Simulation summary

GaCdCuS3 [Cm] (P1 order with 57% unlike pairs) was studied in SevenNet-0 (machine-learned potential), where its incompressibility equals 62 GPa.

MoHf4N4 [I4/m] was studied in DFT-PBEsol, where its incompressibility equals 261 GPa.

Within DFT (r2SCAN), Tl2Pt3SeS [R3m] (remark: doubtful: it relaxed to a cell whose proportions differ from the given one's by over 8%) is found to have an incompressibility of 32 GPa.

NbW2MoSe8 [P3m1] was studied in rVV10, where its incompressibility equals 50 GPa.

Ga5Gd3O12 garnet was studied in PET-OMat-S (machine-learned potential), where its incompressibility equals 151 GPa. In the lab, Ga5Gd3O12 (Ia-3d) shows a bulk modulus of 171.9 GPa (garnet, single crystal, 298 K, Hill average of single-crystal constants, adiabatic, ultrasonic pulse).

Within optPBE-vdW, CaOF [C2/m] is found to have an incompressibility of 86 GPa.

Within Stillinger-Weber (force field), HgCd2Se3 [P3m1] (on the lattice of Cd2HgS3) is found to have an incompressibility of 72 GPa.

MnCs2F4 [I4/mmm] was studied in hybrid DFT (HSE06), where its incompressibility equals 32 GPa.

Hg3Cd3S2Te4 [P3m1] was studied in PET-OMat-S (machine-learned potential), where its incompressibility equals 38 GPa.

MoRh2 [I4/mmm] was studied in DFT (r2SCAN), where its incompressibility equals 270 GPa.

MnN [I4/mmm] was studied in DFT-PBEsol, where its incompressibility equals 227 GPa.

Within SevenNet-l3i5 (machine-learned potential), NbLiCl6 [R-3] is found to have an incompressibility of 10 GPa.